First-principles data

r2SCAN predicts that Sn₈HfSc₃ in C222, orthorhombic has an atomic volume of 23 Å^3/atom.
r2SCAN gives Pd₂Sr₃O₅ in Immm, orthorhombic a computed bandgap energy of 0.0 eV.
HSE06, as a correction to r2SCAN+rVV10 gives the (001) surface of K2SeS4 in C2 a HSE06 ionisation potential (IP) of 5.61 eV and an electron affinity χ calculated with HSE06 of 3.05 eV.
r2SCAN gives Nd₃Si₆N₁₁ in P4̄2₁m, tetragonal a density ρ of 5.00 g/cm3 and a formation energy ΔEcp relative to the most competing phases of 69 meV per atom.
r2SCAN predicts that In₄ZnAs₄Te in I4̄, tetragonal has a K0 of 54 GPa.
r2SCAN+U predicts that Li2NiO3 in C2/c has a density ρ of 4.27 g/cm3 and a formation energy ΔEcp relative to the most competing phases of 90 meV per atom.
r2SCAN gives ZnSc3GaAl2O10 in P21/c a K0 of 185 GPa.
spin-polarised G0W0 from r2SCAN gives PbNi2Re2TeO14 in P3 (start: r²SCAN) an E(lowest empty d) − E_CBM (G0W0, r2SCAN starting point) of 1.35 eV.
r2SCAN predicts that CdCa₉O₁₀ in Cmmm, orthorhombic has a K0 of 119 GPa.
HSE06+D3 predicts that MgAl2S4 in P-3m1 has a net magnetic moment μ of 0.0 μB/atom.
r2SCAN+rVV10 predicts that GaKS₂ in I4̄2d, tetragonal has a density ρ of 2.92 g/cm3, a formation energy ΔEcp relative to the most competing phases of 56 meV per atom and an E_coh of 3.72 eV/atom.
r2SCAN gives the (100) surface of W₃Sn₂Na₂O₁₂ in I2₁3, cubic an ionisation energy of 6.1 eV.
r2SCAN gives CaSrBa₂Li₂Si₂N₆ in Cc, monoclinic a formation energy per atom of -1.1 eV/atom.
HSE06 gives V₂P₄S₁₃ in P1̄, triclinic a computed smallest direct gap of 2.38 eV.
r2SCAN+rVV10 predicts that the (101) surface of BeCa₂Sb₂ in I4̄2d, tetragonal has a surface energy γ of 0.8 J m⁻².
As measured, NbS3 (P-1) has a density of 4.143 g/cm³ (distorted ZrSe3 type). r2SCAN+rVV10 gives triclinic NbS₃ a density ρ of 4.09 g/cm3, a formation energy ΔEcp relative to the most competing phases of 21 meV per atom and an E_coh of 4.95 eV/atom.